compound & case & method & remark & Ru 3d5/2 core-electron binding energy (CEBE) from E_F on a scale anchored to one measured line [eV] \\
\hline
bare (110) face of RuAl & surface Ru atom (bonded to H, 6 Al and 4 Ru; level with the adsorbate-free surface's top heavy atom; one of 2 alike) beside reacted HI (split into I (on Ru) and H (on Ru)), coverage 1.00 per nm² & RPBE ΔSCF on r²SCAN+rVV10 geometries & its lab check passed, but had no case like this; its calibration, in a metal, may not carry over; other products may be lower & 278.65 \\